Task: estimate the PBEsol result for orthorhombic NbVP₂ [Imm2, orthorhombic].
Answer: mean magnitude of the group velocity on the Fermi surface 2.486 10⁵ m/s

Q: What does PBEsol give for AlGaBi2 [P-4m2] (remark: doubtful)?
A: The mean magnitude of the group velocity on the Fermi surface is 6.197 10⁵ m/s.

Q: What does PBEsol give for tetragonal aluminum antimonide [P4/mmm, tetragonal] (lattice parameters set to GaSb values) (remark: doubtful)?
A: The mean magnitude of the group velocity on the Fermi surface is 9.643 10⁵ m/s.

Task: estimate the RPBE result for trigonal TiCrN [P3m1, trigonal].
Answer: mean magnitude of the group velocity on the Fermi surface 3.226 10⁵ m/s

Task: estimate the PBE result for RuFeCoSi [F-43m].
Answer: mean magnitude of the group velocity on the Fermi surface 3.589 10⁵ m/s and largest local spin magnetic moment μ_spin 2.953 Bohr magnetons

Task: estimate the r²SCAN result for InAs [P4/mmm] (on the lattice of InSb) (remark: doubtful).
Answer: mean magnitude of the group velocity on the Fermi surface 10.79 10⁵ m/s

Task: estimate the WC result for CsCl-type PdMg [Pm-3m, cubic] (remark: doubtful).
Answer: mean magnitude of the group velocity on the Fermi surface 6.499 10⁵ m/s

Task: estimate the PBE result for rhombohedral BaZrO₂ [R3m, rhombohedral] (under uniaxial strain of -1% in the [0001] direction).
Answer: mean magnitude of the group velocity on the Fermi surface 1.767 10⁵ m/s, ΔE vs. the undeformed cell 0.638 meV/atom and longitudinal stress in uniaxial tension (+) or compression (−) -0.797 GPa

Q: What does revTPSS give for CuInS2 [R-3m]?
A: The mean magnitude of the group velocity on the Fermi surface is 3.492 10⁵ m/s.

Q: What does PBEsol give for hexagonal AuCd [P-6m2, hexagonal] (remark: doubtful)?
A: The mean magnitude of the group velocity on the Fermi surface is 11.60 10⁵ m/s.

Q: What does PBEsol give for cubic zirconium nitride [Fm-3m, cubic] (lattice parameters set to NbN values) (remark: doubtful)?
A: The mean magnitude of the group velocity on the Fermi surface is 11.18 10⁵ m/s.

Task: estimate the MS2 result for CuRhO2 [R-3m] (at 6 GPa) (remark: doubtful).
Answer: mean magnitude of the group velocity on the Fermi surface 3.483 10⁵ m/s

Task: estimate the r²SCAN result for cubic niobium nitride [Fm-3m, cubic] (P = 2.5 GPa).
Answer: mean magnitude of the group velocity on the Fermi surface 8.641 10⁵ m/s

Q: What does LDA give for hexagonal PtAg [P6₃/mmc, hexagonal]?
A: The mean magnitude of the group velocity on the Fermi surface is 8.617 10⁵ m/s.

Q: What does PBEsol give for NiGaZn2 [P4/mmm] (+1.5% biaxial strain in the (001) plane, other dimensions held) (remark: doubtful)?
A: The mean magnitude of the group velocity on the Fermi surface is 6.595 10⁵ m/s.

Q: What does r²SCAN give for B2 AuZn (remark: doubtful)?
A: The mean magnitude of the group velocity on the Fermi surface is 15.87 10⁵ m/s.